At the scalar-relativistic LDA level, a free pair of neutral beryllium and oxygen atoms (lowest state found, head-on (180° c.m. scattering), c.m. energies) (remark: not checked against measurements) shows an apsis of the collision at 1 eV of 0.957 angstrom, an apsis of the collision at 3 eV of 0.925 angstrom, an apsis of the collision at 10 eV of 0.844 angstrom, an apsis of the collision at 30 eV of 0.714 angstrom, an apsis of the collision at 100 eV of 0.4949 angstrom and an apsis of the collision at 300 eV of 0.3157 angstrom.